First-principles data

Within r2SCAN, Y2In3Ge (#25) is found to have a N_4d(EF) of Y in states/(eV·Y atom) of 0.64, a N_5s(EF) of In in states/(eV·In atom) of 0.060, a N_5p(EF) of In in states/(eV·In atom) of 0.21, a N_4s(EF) of Ge in states/(eV·Ge atom) of 0.085 and a N_4p(EF) of Ge in states/(eV·Ge atom) of 0.15.
Within r2SCAN, VCr3As4 (P2/m) is found to have a N_3d(EF) of V in states/(eV·V atom) of 1.59, a N_3d(EF) of Cr in states/(eV·Cr atom) of 0.24, a N_4s(EF) of As in states/(eV·As atom) of 0.010 and a N_4p(EF) of As in states/(eV·As atom) of 0.15.
Within r2SCAN, PdPtAu6 (#123) is found to have a N_4d(EF) of Pd in states/(eV·Pd atom) of 0.25, a N_5d(EF) of Pt in states/(eV·Pt atom) of 0.33 and a N_5d(EF) of Au in states/(eV·Au atom) of 0.15.
Within r2SCAN, Ba3Pd4In4 (#71) is found to have a N_5d(EF) of Ba in states/(eV·Ba atom) of 0.32, a N_4d(EF) of Pd in states/(eV·Pd atom) of 0.13, a N_5s(EF) of In in states/(eV·In atom) of 0.044 and a N_5p(EF) of In in states/(eV·In atom) of 0.54.
LiNdGe (#189) was studied in r2SCAN, where its N_5d(EF) of Nd in states/(eV·Nd atom) equals 0.029, its N_4s(EF) of Ge in states/(eV·Ge atom) equals 0.00 and its N_4p(EF) of Ge in states/(eV·Ge atom) equals 0.041.
Ag5Au5Al2 (C2/m) was studied in r2SCAN, where its N_4d(EF) of Ag in states/(eV·Ag atom) equals 0.046, its N_5d(EF) of Au in states/(eV·Au atom) equals 0.076 and its N_3p(EF) of Al in states/(eV·Al atom) equals 0.39.
Within r2SCAN, SrMn7N10 (#7) is found to have a N_4d(EF) of Sr in states/(eV·Sr atom) of 0.023, a N_3d(EF) of Mn in states/(eV·Mn atom) of 0.27 and a N_2p(EF) of N in states/(eV·N atom) of 0.090.
Within r2SCAN+rVV10, CuInTiTe3 (#11) is found to have a N_3d(EF) of Cu in states/(eV·Cu atom) of 0.010, a N_5s(EF) of In in states/(eV·In atom) of 0.030, a N_5p(EF) of In in states/(eV·In atom) of 0.020, a N_3d(EF) of Ti in states/(eV·Ti atom) of 0.47, a N_5s(EF) of Te in states/(eV·Te atom) of 0.002 and a N_5p(EF) of Te in states/(eV·Te atom) of 0.034.